{"formula": "OsCl4", "sg": "Cmmm", "xc": "r²SCAN+rVV10", "dω/dP of the highest-frequency phonon [cm-1/GPa]": 7.1, "Grüneisen constant of the highest-frequency vibration": 0.34, "lowest Grüneisen parameter among modes from 50 cm-1 upward": 0.1, "modulus of volume elasticity [GPa]": 18}
{"formula": "gadolinium scandium silicide GdScSi", "sg": "I4/mmm", "xc": "r²SCAN", "dω/dP of the highest-frequency phonon [cm-1/GPa]": 5.3, "Grüneisen constant of the highest-frequency vibration": 1.42, "lowest Grüneisen parameter among modes from 50 cm-1 upward": 0.8, "modulus of volume elasticity [GPa]": 75}